DFT results

At the PBEsol on HSE06 geometries level, substitutional chromium on the gallium site in zincblende GaP in F$\bar{4}$3m, No. 216 (charge 0, spin 3/2, about C3v symmetry, nucleus: Cr with 4 P at 2.36 to 2.38 Å, part of the defect and with the most spin) (remark: transition-metal guests' couplings missed their lab check; the orbital term is left out, and may be large) shows a Fermi contact hyperfine coupling of ⁵³Cr of 12.6 MHz and an axial part (A∥ − A$_{iso}$)/2 of the ⁵³Cr hyperfine tensor of -3.86 MHz.